| Crystal | Symmetry | System | Theory | Lowest optical-branch frequency at the BZ center (negative for an imaginary mode) [cm-1] |
|---|---|---|---|---|
| GeSi3 | C2/m | - | GFN1-xTB (tight binding) | 78.16 |
| In<sub>3</sub>GaAlN<sub>5</sub> | #160 | -3% biaxial strain parallel to (10-10) | GGA-PBEsol | 50.43 |
| SiSn | #186 | -0.5% biaxial strain parallel to (0001) | MACE-MPA-0 (machine-learned potential) | 34.47 |
| Zr<sub>2</sub>AgAs<sub>4</sub> | #115 | - | PET-OMat-S (machine-learned potential) | 57.66 |